DFT results

According to DFT-PBEsol, a neutral Ta monovacancy (VTa) (next to 2 Ti) in Pt2 Ta5 Ti1 (P4̄m2) (32-atom cell, from the pure elements) has a formation energy of 2.85 eV.
At the DFT (r2SCAN) level, neutral antisite Pt on the Hf sublattice (PtHf) in Hf1 Mg1 Pd1 Pt1 (F4̄3m) (32-atom cell, from the pure elements) shows a formation energy of 1.33 eV.
According to DFT (r2SCAN), a sheet of MoNCl3 (P-1) (1 layer) has a calculated band gap of 1.99 eV.
When As2S5 (amorphous) is measured, the formation enthalpy is -34.76 kcal/mol (298 K). According to PET-OMat-S (machine-learned potential), As2S5 (Fdd2) has a formation energy of -0.08 eV/atom.
At the DFT (r2SCAN) level, a neutral Ba monovacancy (VBa) in As2 Ba1 Hf1 (P6₃/mmc) (32-atom cell) shows a mean outward shift of the defect site's first shell of neighbours of 0.002 Å and a largest shift of a host atom of 0.029 Å.
At the DFT (r2SCAN) level, neutral antisite As on the P sublattice (AsP) in As1 Ga3 P1 Sb1 (Pmn2₁) (24-atom cell) shows a mean outward shift of the defect site's first shell of neighbours of 0.063 Å and a largest shift of a host atom of 0.075 Å.
At the DFT-PBEsol level, Ba substituting for Y in YVO4 (I41/amd) (1 in 6) (remark: doubtful) shows a net spin moment of the cell of 0.337 μB and a largest spin moment on one atom of 0.036 μB.
According to DFT-PBEsol, the (100) surface plane of Al1 Hf2 Si2 (Immm) (3.8 Å film) (remark: doubtful: the cells may differ in a second way, such as a distortion that only some of them made, so their differences needn't come from the stated change) has a work function of 4.45 eV.
At the r2SCAN+SOC level, a neutral Cd monovacancy (VCd) (site 2 of 7) in Cd7 Hg1 Se7 Te1 (Cm) (32-atom cell, from the pure elements) (remark: doubtful: it includes the strain energy of another functional's geometry) shows a formation energy of 3.54 eV.
At the hybrid DFT (HSE06) level, Ge1 In1 O3 (P3̄1m) shows a lattice constant a of 5.317 Å, a lattice constant c of 5.961 Å, a density of 5.357 g/cm³, a mean distance to the nearest neighbour of 1.858 Å and a shortest distance between two atoms of 1.782 Å.
At the DFT (r2SCAN) level, substitutional Zn on the In site (ZnIn) in Ag1 In1 Te2 (Pna2₁) (1 in 8) shows a lattice constant a of 7.813 Å, a lattice constant b of 9.126 Å, a lattice constant c of 7.517 Å, a mean distance from the doped site to its 4 nearest neighbours of 2.655 Å and a change in volume per atom of -1.823 %.
According to DFT-PBEsol, a neutral Ta monovacancy (VTa) (next to 12 Mn and 4 Ta) in Mn3 Ta1 (P3m1) (36-atom cell, Ta-rich) (remark: not the ground state) has a formation energy of 3.96 eV.